r²SCAN+rVV10 predicts that an isolated sheet of InTe [#194] (layer number N = 1) has a cleavage energy E$_{cl}$ of 0.23 J/m2.

MACE-MPA-0+D3(BJ) (machine-learned potential) predicts that an isolated sheet of W$_4$MoS$_{10}$ [#8] (thickness of 2 layers) has a cleavage energy E$_{cl}$ of 0.50 J/m2.

rev-vdW-DF2 gives an isolated sheet of orthorhombic GeS (thickness of 2 layers) (remark: doubtful) a cleavage energy E$_{cl}$ of 0.52 J/m2.

PBE+D3(BJ) predicts that an isolated sheet of Zn$_2$PBr [#160] (thickness of 4 layers) has a cleavage energy E$_{cl}$ of 0.32 J/m2.

rev-vdW-DF2 predicts that an isolated sheet of brucite-type H$_2$FeO$_2$ (thickness of 3 layers) has a cleavage energy E$_{cl}$ of 0.54 J/m2.

LDA predicts that an isolated sheet of 3R-WS$_2$ (thickness of 2 layers) has a cleavage energy E$_{cl}$ of 0.29 J/m2.

LDA gives a sheet of Ti2S3Se [Cm] (2 layers) a cleavage energy E$_{cl}$ of 0.33 J/m2.

MACE-MPA-0+D3(BJ) (machine-learned potential) predicts that an isolated sheet of ZrMo$_2$O$_8$ [#164] (thickness of 2 layers) has a cleavage energy E$_{cl}$ of 0.49 J/m2.